Calculated properties

## nitrogen substituting for oxygen in amorphous InGaZnO4 with a low density of 5.53 g/cm³, O site, original bond lengths 1.85 Å (Ga), 1.87 Å (Zn), 1.97 Å (Zn)
r2SCAN results
remark: a learned potential made the glass; not checked against measurements, and a related check on crystals missed; one site in one model; in a larger cell the conduction band may take its electrons
O vacancy filling energy relative to ½N2 (q = 0 empty, q = -1 filled, E_F at the CBM, negative if exothermic): 1.15 eV
O vacancy filling energy relative to ½N2 (q = +2 empty, q = -1 filled, E_F at the CBM, negative if exothermic): 1.98 eV